DFT results

Experimentally, undoped WO3 (phase not stated) has a band gap of 2.6 eV (direct). GGA-PBE gives neutral interstitial Cu (Cu$_{\mathrm{i}}$) in tetragonal tungstia (P4/ncc) (32-atom cell) a calculated largest spacing between adjacent energy levels near the Fermi level of 0.303 eV and a calculated E$_{gap}$ (HOMO-LUMO) of 0.000 eV.